compound & space group & method & energy of mixing ΔE$_{mix}$ (reference states: ScSbO$_{4}$ and ScAsO$_{4}$, both in space group P21/c) [meV per atom] \\
\hline
Sc$_{2}$SbAsO$_{8}$ & P$\bar{1}$ & vdW-DF3-opt2 & 6.783 \\